DFT results

Task: estimate the r2SCAN result for Sc₆Ag₅Sn (No. 71).
Answer: C11 144 GPa, C12 75.7 GPa, C13 42.6 GPa, C22 114 GPa, C23 71.4 GPa and C33 140 GPa

Q: What does r2SCAN give for Ca₃Mg₂Ni₇ (No. 166)?
A: The average volume of calcium atoms by Bader partitioning is 13.3 Å³, the average volume of magnesium atoms by Bader partitioning is 6.2 Å³ and the average volume of nickel atoms by Bader partitioning is 19.4 Å³.

Task: estimate the r2SCAN result for Ca₂Pd₄Sb₃As (No. 115).
Answer: EFG Vzz (Ca) 0.50 ×10²¹ V/m², calcium electric field gradient (EFG) asymmetry parameter 0.39, Ca quadrupolar coupling constant CQ (absolute value) 0.490 MHz, max. NQR freq. (Ca) 0.103 MHz, EFG Vzz (As) -10.5 ×10²¹ V/m² and arsenic electric field gradient (EFG) asymmetry parameter 0.00

Task: estimate the r2SCAN result for Ta₂W (No. 63).
Answer: hyperbolic bandwidth 0.00 eV and mean imaginary part of the interband dielectric function from 800 to 2500 nm 35